Simulation summary

wurtzite AlN with 8.33% La on the cation sublattice (fully relaxed Al44La4N48 supercell, one special quasi-random structure) was studied in r2SCAN, where its longitudinal bulk acoustic wave velocity along the c axis, open circuit equals 9.77 km/s.
The reaction [C4H9S]* + Ta(NMe2)5 → NMe2* + [C4H9S]Ta(NMe2)4 (Ta(NMe2)5 = pentakis(dimethylamido)tantalum) at a full inhibitor layer of butanethiol (bound by BuSH → C4H9S* + ½ H2; 5.7 per nm²) on clean Ru(0001) (1.57 nm² surface unit cell) was studied in optB88-vdW//r2SCAN+rVV10 (remark: not checked against measurements; a surface atom is drawn up, over an unknown barrier; an inhibitor lifts off the surface, over an unknown barrier; from a constrained structure, not a true saddle), where its transition-state level, with the zero of energy at the separated reactants equals 7.28 eV and its reaction barrier from the adsorbed state equals 8.16 eV.
A Cl atom (bonded to Zr) of intact adsorbed ZrCl4 on β-Si3N4 (0001) facet functionalized with NH2 at 6.0/nm² and NH at 6.0/nm² (0.67 nm⁻² coverage) was studied in HSE06 ΔSCF on r2SCAN+rVV10 geometries (remark: its lab check passed, but had no case like this; less sure, as electrons probably drifted into a level that the hole pulls down), where its BE(Cl 2p3/2) relative to E_vac of the surface prior to adsorption (single-line experimental calibration) equals 202.93 eV.
Within r2SCAN + defect scattering theory, Ga substituting for Mo in MoSi2 (space group I4/mmm) (remark: not checked against measurements; only the initial slope, as a whole at.% may add far less; may not be converged with the cell's size) is found to have an orientationally averaged specific residual resistivity (dilute limit) of 218 μΩ cm per at.%, a specific residual resistivity along the a axis (dilute limit) of 296 μΩ cm per at.% and a c-axis residual resistivity per atomic percent in the dilute limit of 63.1 μΩ cm per at.%.
Within LAK on r2SCAN geometries, an In atom (bonded to 5 O; 2.87 Å from the defect) at interstitial H (charge -1; as a hydroxyl; nearest metals Zn at 2.4 Å, In at 2.7 Å, Zn at 2.8 Å, In at 2.9 Å and In at 2.9 Å) in InGaZnO4 (amorphous, low density, 5.24 g/cm³) (remark: such values missed their lab check, which had only other elements; a learned potential made the glass; it may ionize in a larger cell; metals trap two of the electrons, and in HSE06 such forms are almost never as stable as charge +1) is found to have a ¹¹⁵In C_Q of -248 MHz.
Within ωB97M-V/SMD//B3LYP-D4, the aqueous cleavage of the Si-Ge bond of Si(OSiH3)(GeH3)2-GeH3 (a cluster model of SiGe under its native oxide) by HF (3 further explicit waters, etchant at 1 mol/L, associative path) (remark: this method missed its lab check) is found to have a ΔG of the reactant complex vs. separated reactants (25 °C) of 28.6 kJ mol⁻¹, a free energy of activation from the separated reactants to the first transition state at 25 °C (Si–F bond formation with 2 hydrogen transfers) of 62.9 kJ mol⁻¹, a Gibbs energy of the addition intermediate at 25 °C measured from the isolated reactants of 61.2 kJ mol⁻¹, a Gibbs energy of the Si–Ge cleavage/H-transfer transition state TS2 at 25 °C relative to the reactants at infinite separation of 75.6 kJ mol⁻¹ and a Gibbs free energy of the product complex relative to the separated reactants at 25 °C of -56.7 kJ mol⁻¹.
Within DD-RSH-CAM, Sn substituting for Ta in ferroelectric TaLiO3 (remark: the carriers may be the host's own; a charge may not be stable; this method missed its lab check) is found to have a (3+/0) transition level above the valence band of 1.87 eV and a (3+/0) transition level below the conduction band of 4.75 eV.
Rh-site Al at a CsCl-type RhAl asymmetrical GB (Σ75, (3 -4 0)/(2 -11 10), 52.2°) (energetically preferred among the arrangements tried, N_antisite/A = 6.01 nm⁻²) was studied in PBEsol + Landauer transport (remark: the same calculation in r2SCAN missed its lab check on pure metals' clean boundaries), where its resistance-area product equals 4.58 fΩ m², its average reflection probability R for electrons incident from the (3 -4 0) grain equals 66.3 %, its average reflection probability R for electrons incident from the (2 -11 10) grain equals 66.1 % and its G/A (Landauer) equals 0.1445 ×10¹⁵ S/m².
a layer of adsorbed C2H5C5H4 on a Rh(111) slab (1.01 nm² surface supercell) was studied in optB88-vdW//rev-vdW-DF2 (remark: not checked against measurements; a forced packing, past saturation), where its mean formation energy per adsorbate at 4.0 per nm², against CH4(g) and H2(g) equals 5.90 eV.
the gas-phase reaction Pb(OiPr)4 → Pb(OH)(OiPr)3 + propene was studied in ωB97M-V, where its magnitude of the imaginary frequency at the transition state equals 1820 cm^-1, its d(C-H) of the breaking bond in the transition state equals 1.344 Å, its d(O-C) of the breaking bond in the transition state equals 1.980 Å and its internuclear distance of the partially formed O-H bond in the activated complex equals 1.303 Å.
Within rev-vdW-DF2//r2SCAN+rVV10, the reaction Li* + F* + PMe3(g) → Li vacancy + LiF(PMe3)(g) at a top Li atom (originally bonded to 5 F) on LiF(100) (1.18 nm² cell) (remark: not checked against measurements) is found to have an overall ΔE per removed atom of 3.12 eV.
Within ωB97M-V//ωB97X-D3(BJ), gaseous MnOCl (name: chlorooxomanganese) (remark: spin-contaminated) is found to have a multiplicity of the most stable spin state of 5.
Within CCSD(T)//ωB97X-D3(BJ), the vapor-phase abstraction reaction of WOCl4 with hydrogen atoms producing WOCl3 and HCl (remark: the same calculation in ωB97M-V missed its lab check on transition metals' reaction enthalpies; strong spin-orbit coupling is left out) is found to have an enthalpy of reaction at 298 K of -146.9 kJ mol⁻¹.
The reaction Ru(tmm)(CO)3 → Ru(CO)3* + tmm* (Ru(tmm)(CO)3 = tricarbonyl(trimethylenemethane)ruthenium) at a full inhibitor layer of hexanethiol (bound by HexSH → C6H13S* + ½ H2; 6.1 per nm²), less one molecule per cell, on clean Cu(111) (1.48 nm² periodic slab, gas held at 10 Pa) was studied in transition-state theory on optB88-vdW//r2SCAN+rVV10 (remark: not checked against measurements; a surface atom is drawn up, over an unknown barrier; from a constrained structure, not a true saddle; the final products' energy is unknown; with estimated vibrations), where its common logarithm of the net per-site reaction rate in s⁻¹ at 150 °C, competition from other reactions ignored equals -40.3, its common logarithm of the net per-site reaction rate in s⁻¹ at 250 °C, competition from other reactions ignored equals -32.6 and its common logarithm of the net per-site reaction rate in s⁻¹ at 350 °C, competition from other reactions ignored equals -27.4.
Within r2SCAN+rVV10, an unsupported (010) thin film of brookite-phase TiO2 with 7 cation layers (hkl relative to a 9.2 Å × 5.4 Å × 5.1 Å cell, unpassivated) (remark: not checked against measurements) is found to have a ⟨q_Bader⟩ of cations in cation layer 1 (surface layer = 1, average of both faces) of 2.26 e, a ⟨q_Bader⟩ of cations in cation layer 2 (surface layer = 1, average of both faces) of 2.33 e, a ⟨q_Bader⟩ of cations in cation layer 3 (surface layer = 1, average of both faces) of 2.35 e and a ⟨q_Bader⟩ of cations in cation layer 4 (surface layer = 1, average of both faces) of 2.35 e.
the reaction of AlCl3 with HI to form AlCl2I and HCl in the gas phase was studied in transition-state theory with Eckart tunneling on PBE0-D3(BJ)//ωB97X-D3(BJ) (remark: the same calculation in ωB97M-V missed its lab check on rates), where its log₁₀[k∞(100 °C)/(cm³ molec⁻¹ s⁻¹)] equals -10.9, its log₁₀[k∞(200 °C)/(cm³ molec⁻¹ s⁻¹)] equals -11.3, its log₁₀[k∞(300 °C)/(cm³ molec⁻¹ s⁻¹)] equals -11.5 and its log₁₀[k∞(400 °C)/(cm³ molec⁻¹ s⁻¹)] equals -11.7.
Within HSE06 on r2SCAN geometries, an O atom (neighbours Zn at 1.98 Å (which has 4 O), Zn at 1.99 Å (4 O), In at 2.10 Å (5 O), In at 2.38 Å (6 O); 2.43 Å from the defect) at an O vacancy (charge +1; the missing O was bonded to 1 In and 2 Zn; nearest metals Zn at 1.7 Å, Zn at 2.2 Å, In at 2.2 Å, Zn at 2.8 Å and In at 3.2 Å) in amorphous In-Ga-Zn-O (In:Ga:Zn = 1:1:2) (remark: a learned potential made the glass; it may ionize in a larger cell; this form is never the stable one in HSE06) is found to have a s-orbital spin population in the atom's PAW sphere of 0.005 electrons and a p-orbital spin population in the atom's PAW sphere of 0.036 electrons.
An F atom (bonded to C; one of 3 alike) of intact adsorbed CF4 on clean m-HfO2(-111) (0.76 nm⁻² coverage) was studied in r2SCAN ΔSCF on r2SCAN+rVV10 geometries (remark: its lab check passed, but had no case like this), where its BE(F 1s) relative to E_vac of the surface prior to adsorption (single-line experimental calibration) equals 695.21 eV.
an unsupported 8-cation-layer (111) slab cleaved from ferroelectric o-ZrO2 (Pca21) (polar c direction, relaxed lateral lattice parameters, as-cut area basis, both faces bare) was studied in r2SCAN+rVV10 (remark: the same calculation in HSE06 missed its lab check; the k-mesh can miss a band edge), where its IE from the bulk valence band edge (P⁺ face) equals 6.06 eV and its depth of the bulk valence band maximum below the vacuum level of the negative polar face equals 8.77 eV.
Within PBEsol, La-doped monoclinic Hf0.5Zr0.5O2 (P21/c) with La on 18.8% of cation sites and charge-compensating vacancies on 4.69% of O sites (fully relaxed Hf13Zr13La6O61 supercell, one special quasi-random structure) (remark: not checked against measurements; the monoclinic phase is strongly distorted) is found to have an ε∞ (mean) of 4.97.
Within PBEsol, the band of the wag of SiH2 bonded to two Ge (mixed with the bend of SiH bonded to Cl and two Ge; one mode per cell) at the reacting site before the step Cl* + H* → HCl(g) (with both atoms from the first of two neighbouring top atoms that aren't dimerised (SiH-Cl and SiH-H); each site atom also has an outer H) on otherwise H-covered Ge(001)-2×1, with its top layer of Si (2.6 nm² cell) (remark: not checked against measurements) is found to have an integrated IR absorption intensity per cell, polarised along the surface normal of 0.0 km/mol.
TiCl4 on the unpassivated, Ti-terminated (111) surface of TiN (associative (non-dissociative) adsorption at 1.08 nm⁻²) was studied in rev-vdW-DF2 (remark: partly dissociated, with a bond stretched by over 18%; may include a change of the slab's magnetic state; at best metastable, as a reacted form is lower in r2SCAN+rVV10), where its shortest Ti(ads)–Ti(surf) bond equals 2.46 Å.
Cl substituting for P in GaP (defect charge +2, concentration 1e20 cm⁻³, carrier-phonon scattering not included) was studied in PBEsol (partly with r2SCAN force constants) + T-matrix and Boltzmann transport (remark: the same calculation in r2SCAN missed its lab check on dopants that give free carriers; the defect's scattering is probably a little low), where its mean defect-induced phonon scattering rate at 0.5 THz equals 0.031 ns⁻¹, its mean defect-induced phonon scattering rate at 1 THz equals 0.63 ns⁻¹, its mean defect-induced phonon scattering rate at 1.5 THz equals 5.6 ns⁻¹, its mean defect-induced phonon scattering rate at 2 THz equals 54 ns⁻¹ and its mean defect-induced phonon scattering rate at 3 THz equals 52 ns⁻¹.
Within r2SCAN, a pair of substitutional titanium (replacing aluminum) and interstitial nitrogen atoms in Al (space group Fm-3m) (108-atom host supercell) is found to have a Ti–N separation in the most stable configuration found of 4.34 Å.